SnGeSi2O8 [C2] by rigid-ion Morse (force field) => K0 5 GPa